Crystal; Space group; Method; Result
rock salt GeSe; -; SevenNet-0 (machine-learned potential); "shear modulus (Hill average) 39.26 GPa; Young's modulus (Hill average) 97.50 GPa; elastic constant C11 180.9 GPa; elastic constant C12 3.89 GPa; elastic constant C44 21.16 GPa"
Li4AsH; I4_1/a; PET-MAD-S 1.6 (machine-learned potential); "shear modulus (Hill average) 15.01 GPa; Young's modulus (Hill average) 38.08 GPa; elastic constant C11 37.69 GPa; elastic constant C12 21.01 GPa; elastic constant C13 15.84 GPa; elastic constant C33 72.33 GPa"
NbSi3C4; P-4m2; MACE-MPA-0 (machine-learned potential); "shear modulus (Hill average) 72.27 GPa; Young's modulus (Hill average) 191.2 GPa; elastic constant C11 351.0 GPa; elastic constant C12 50.40 GPa; elastic constant C13 129.8 GPa; elastic constant C33 293.9 GPa"
In2GaP3; P3m1; GFN1-xTB (tight binding); "shear modulus (Hill average) 29.59 GPa; Young's modulus (Hill average) 77.84 GPa; elastic constant C11 111.5 GPa; elastic constant C12 48.94 GPa; elastic constant C13 45.58 GPa; elastic constant C33 129.2 GPa"
WCrO6; P6/mmm; PET-OMat-S (machine-learned potential); "shear modulus (Hill average) 78.21 GPa; Young's modulus (Hill average) 190.8 GPa; elastic constant C11 267.7 GPa; elastic constant C12 67.68 GPa; elastic constant C13 2.58 GPa; elastic constant C33 341.6 GPa"
ordered Sn0.625Ge0.375; P-43m; PBE; "shear modulus (Hill average) 25.71 GPa; Young's modulus (Hill average) 64.28 GPa; elastic constant C11 67.47 GPa; elastic constant C12 30.55 GPa; elastic constant C44 32.11 GPa; Poisson's ratio (Hill average) 0.250"
ScGa2AlO6; R3; SevenNet-l3i5 (machine-learned potential); "shear modulus (Hill average) 84.16 GPa; Young's modulus (Hill average) 220.1 GPa; elastic constant C11 335.2 GPa; elastic constant C12 156.0 GPa; elastic constant C13 111.4 GPa; elastic constant C33 298.3 GPa"
MgCu3O4; P3m1; SevenNet-0 (machine-learned potential); "shear modulus (Hill average) 17.91 GPa; Young's modulus (Hill average) 51.10 GPa; elastic constant C11 155.7 GPa; elastic constant C12 121.9 GPa; elastic constant C13 96.11 GPa; elastic constant C33 124.1 GPa"